Simulation summary

At the DFT-r2SCAN level, Ir2NbGa intermetallic (I4/mmm, No. 139) shows a bulk modulus of 266 GPa.